Calculated properties

| compound | symmetry | case | method | remark | result |
|---|---|---|---|---|---|
| ZB GaAs | - | substitutional F on the As site, charge +1, spin 1/2, about Cs symmetry, nucleus: As with 4 Ga at 2.44 to 2.46 Å, 2.45 Å from the atom with the most spin, mean of 2 alike | DD-PBE0 on HSE06 geometries | this charge is never the stable one; the isotropic part lacks core polarization | isotropic ⁷⁵As hyperfine coupling a 58.3 MHz; axial ⁷⁵As hyperfine coupling b (A∥ = a + 2b) 17.0 MHz |
| Ag | No. 225 | C interstitial defect | DFT (r2SCAN) | - | relaxation volume (216-site supercell) 11.1 Å³; distance from the defect atom to the nearest Ag atom 2.17 Å; Bader charge of the C defect atom -0.75 e |
| wurtzite-structure GaN containing 12.5 at.% calcium and 12.5 at.% tin relative to total cations | - | σ = 0, single SQS configuration, Ga₃₆Ca₆Sn₆N₄₈ | hybrid DFT (HSE06) | not checked against measurements | electromechanical coupling kt² 3.4 % |
| substitutional Ta on the Hf site in freestanding 1T-HfS₂ monolayer | - | - | hybrid DFT (HSE06) | such sites, shapes and spins missed their lab check | net spin moment (charge +1) 0.0 μB; distance from the Ta atom to its nearest neighbour, S (charge +1) 2.45 Å; Bader charge of the Ta atom (charge +1) 2.33 e; net spin moment (charge 0) 1 μB; distance from the Ta atom to its nearest neighbour, S (charge 0) 2.46 Å; Bader charge of the Ta atom (charge 0) 2.11 e |
| bare TiN(100) | - | O atom (bonded to C, and to Ti of the surface) of intact adsorbed acetic acid, coverage 0.86 per nm² | RPBE ΔSCF on r²SCAN+rVV10 geometries | its lab check passed, but had no case like this | core-level O 1s binding energy (from the Fermi level, calibrated to one measured line) 532.52 eV |
| the gas-phase dissociation PhNMe2⁺ → C7H8N⁺ (SMILES C[N]c1ccccc1) + CH3 | - | parent molecule: N,N-dimethylaniline | ωB97M-V//ωB97X-D3(BJ) | not checked against measurements | dissociation energy at 0 K 3.47 eV |
| amorphous In-Ga-Zn-O (In:Ga:Zn = 2:3:1) | - | Ga atom (bonded to 4 O; 3.38 Å from the defect) at an O vacancy holding two H (charge 0; as two H on metals; the missing O was bonded to 1 In and 2 Ga; nearest metals Ga at 1.8 Å, In at 2.1 Å, Ga at 2.5 Å, Zn at 3.3 Å and Ga at 3.4 Å) | DFT (r2SCAN) | not checked against measurements; a learned potential made the glass; with the core hole its sign may differ | initial-state Ga 1s binding-energy shift (relative to its element's mean in the defect-free film) -0.28 eV; initial-state Ga 1s binding-energy shift (relative to the same atom without the defect) -0.04 eV |
| hydroxylated (-111) surface of monoclinic ZrO₂ with 4.5 bridging OH groups per nm² | - | surface O atom (bonded to Zr, and to Zr of the adsorbate; accepting an H bond from O; 0.3 Å above the adsorbate-free surface's top heavy atom) beside the adsorbed product of the step O-H* + Zr(NEtMe)4 → O-Zr(NEtMe)3* + HNEtMe, adsorption density 0.75 nm⁻² | r²SCAN ΔSCF on r²SCAN+rVV10 geometries | its lab check passed, but had no case like this; the product may have lower forms | core-level O 1s binding energy (from the vacuum level of the adsorbate-free surface, calibrated to one measured line) 534.35 eV; core-level O 1s binding-energy shift (relative to the substrate's own line) -0.31 eV; initial-state part of the O 1s shift (relative to the substrate's own line) -0.25 eV; final-state (screening) part of the O 1s shift (relative to the substrate's own line) -0.06 eV |
| non-crystalline Ga-Zn oxide of metal composition Ga:Zn = 1:5 | - | Ga atom (bonded to 4 O; to 5 O without the defect; 2.33 Å from the defect) at an O vacancy (charge 0; the missing O was bonded to 1 Ga and 3 Zn; nearest metals Zn at 1.3 Å, Zn at 1.6 Å, Zn at 1.8 Å, Ga at 2.3 Å and Zn at 3.3 Å) | LAK on r²SCAN geometries | such values missed their lab check; a learned potential made the glass; the sign means little, as η is near 1 | quadrupole coupling C_Q of ⁷¹Ga 11.2 MHz |
| bare (110) face of tungsten | - | MoCl5 adsorbed on a full inhibitor layer of hexafluoroacetylacetone (enol) (bound by Hhfac → C5HO2F6* + ½ H2; 2.0 per nm²), 1.48 nm² slab cell, gas phase at 10 Pa | transition-state theory on r²SCAN+rVV10 | not checked against measurements; with estimated vibrations | log10 of the equilibrium fractional coverage by the intact molecule, ignoring reactions (400 °C) 0.0 |
| bare (110) face of molybdenum | - | reaction IMe → C5H7N2* + H* (by C-H scission; IMe = 1,3-dimethylimidazol-2-ylidene), surface cell area 1.12 nm² | r²SCAN+rVV10 | this method missed its lab check on barriers | activation barrier (from the adsorbed state) 0.97 eV; transition-state energy (relative to the separated reactants) -2.71 eV |
| GaP | No. 216 | (111) ISF | LDA on r²SCAN geometries | - | step in an electron's potential energy across the fault (going towards the cation face) -0.018 eV |
| N-doped Cu(100) (one substitutional dopant, site 3.6 Å below the surface) | - | nitrogen relaxes away from the ideal site | r²SCAN+rVV10 on rescaled rev-vdW-DF2 geometries | the same calculation in rev-vdW-DF2 missed its lab check on pure metals | substitution energy (N taken from gaseous NH3 minus 3/2 H2, Cu returned to solid Cu) 3.70 eV; segregation energy (from the like site 5.4 Å deep, negative if this site is favored) -0.01 eV |
| NH₂- and H-passivated Si(100)-2×1 (one of each per dimer, NH₂ lining one side of the row and H the other) | - | Cl atom (bonded to Si; Cl-Si 2.18 Å) of intact adsorbed SiH2Cl2, adsorption density 0.85 nm⁻² | r²SCAN ΔSCF on r²SCAN+rVV10 geometries | not checked against measurements; at best metastable, as a reacted form is lower | core-level Cl 2p3/2 binding-energy shift (relative to Cl bonded to Si in gaseous SiH2Cl2) -3.73 eV; initial-state part of the Cl 2p3/2 shift (relative to Cl bonded to Si in gaseous SiH2Cl2) -2.04 eV; final-state (screening) part of the Cl 2p3/2 shift (relative to Cl bonded to Si in gaseous SiH2Cl2) -1.69 eV |
| interstitial H in amorphous InGaZnO4 of low density (5.24 g/cm³) | - | 168-atom sample no. 6 | hybrid DFT (HSE06) | a learned potential made the glass; not checked against measurements; the RPA puts such levels lower in energy; corrected for the glass's own relaxation | transition level below conduction band (+1/-1, between each charge's most stable site, counting only the hydride at -1) -0.54 eV; transition level below conduction band (+1/-1, between each charge's most stable site) -0.29 eV |
| CH₂CHCHCH₂O_ads on rhodium (211) | - | - | r²SCAN+rVV10//rev-vdW-DF2 | the same calculation in rev-vdW-DF2 missed its lab check; the slab's lower magnetic state isn't used | formation energy (against CH4(g), H2O(g) and H2(g)) 2.98 eV |
| ZrCo₃B₂ | No. 166 | r²SCAN geometry | r²SCAN + Boltzmann transport with a constant mean free path | this method missed its lab check; the bands' parts of the mean Hall coefficient nearly cancel, so unequal scattering could change even its sign; so anisotropic that a polycrystal's value can lie far from the mean | ordinary weak-field Hall coefficient at 295 K (negative if electron-like) (field along a) 3.90 ×10⁻¹⁰ m³/C; ordinary weak-field Hall coefficient at 295 K (negative if electron-like) (field along c) -3.93 ×10⁻¹⁰ m³/C; ordinary weak-field Hall coefficient at 295 K (negative if electron-like) (averaged over directions) 1.29 ×10⁻¹⁰ m³/C |
| monoclinic HfO₂ | No. 14 | Ti interstitial defect, in the q = +2 charge state | DFT (r2SCAN) | the ground state's spin is unsure | Bader charge of Hf (mean over 2 atoms 3.3 Å from the defect's centre) 2.64 e; Bader charge of O (one atom 3.4 Å from the defect's centre) -1.36 e |
| cubic Y2O3 | Ia-3 | Ru on Y's site, on the 8a site with 6 O neighbours at a mean 2.28 Å | DFT (r2SCAN) | - | Bader charge of the Ru atom (defect charge -3) 0.12 e; Bader charge of the Ru atom (defect charge -4) -0.36 e |
| gas-phase reaction GeH3(hmds) → GeH3 + hmds | - | hmds: bis(trimethylsilyl)amido | PBE0-D3(BJ) | not checked against measurements | bond dissociation enthalpy at 298 K 357.4 kJ/mol; reaction entropy at 298 K and 1 bar 190 J/(mol K) |
| Si3N4 on the polar faces of Al0.25Ga0.75N | - | N atom (bonded to 1 H at 1.04 Å, 2 Si at 1.78 to 1.89 Å and 1 Ga at 2.19 Å; 3.2 Å from the defect's centre; 1.5 Å into the amorphous Si3N4 from the interface at the metal face (0001) of Al0.25Ga0.75N) at interstitial H (charge +1; 1.5 Å into the amorphous Si3N4 from the interface at the metal face (0001) of Al0.25Ga0.75N) in a stack | HSE06 ΔSCF | atoms' shifts narrowly missed their lab check; one small model of the interface | core-level N 1s binding-energy shift (relative to the same atom without the defect) 0.36 eV |
| non-crystalline Ga-Zn oxide of metal composition Ga:Zn = 2:1 | - | Ga atom (neighbours O at 1.79, 1.84 and 1.85 Å; H at 1.60 Å; nearest metal Ga at 2.83 Å; 1.6 Å from the defect) at interstitial H (charge -1; as H on metal; nearest metals Ga at 1.6 Å, Zn at 1.8 Å, Ga at 2.9 Å, Ga at 3.2 Å and Zn at 3.2 Å) | r²SCAN ΔSCF | not checked against measurements; a learned potential made the glass; usually not the lowest form at this charge; includes a lasting rearrangement of the glass; without the cell's charged background, about 0.2 eV higher per unit of positive charge | core-level Ga 2p binding-energy shift (relative to its element's mean in the defect-free film) 0.16 eV |
| amorphous In-Ga-Zn-O (In:Ga:Zn = 1:2:1) | - | O atom (bonded to 1 Ga and 2 Zn; 2.51 Å from the defect) at an O vacancy holding one H (charge +1; as H on metal; the missing O was bonded to 1 In, 2 Ga and 1 Zn; nearest metals Ga at 1.8 Å, Ga at 2.1 Å, In at 2.2 Å, Zn at 2.4 Å and Zn at 3.6 Å) | HSE06 on r²SCAN geometries | such values missed their lab check; a learned potential made the glass | quadrupole coupling C_Q of ¹⁷O 4.37 MHz |
| zinc blende InP | - | substitutional Au on the In site, charge q = 0, 2S = 2 | PBEsol (partly with r²SCAN force constants) + T-matrix and Boltzmann transport | the same calculation in r2SCAN missed its lab check; leaves out scattering by the defect's spin or reorientation; from a small supercell, whose images affect the defect strongly; sensitive to a small gap between the defect's levels | lattice thermal conductivity at 300 K (1e17 defects/cm³) 50.4 W/(m K); lattice thermal conductivity at 300 K (1e18 defects/cm³) 45.6 W/(m K); lattice thermal conductivity at 300 K (1e19 defects/cm³) 30.4 W/(m K); lattice thermal conductivity at 300 K (1e20 defects/cm³) 13.6 W/(m K) |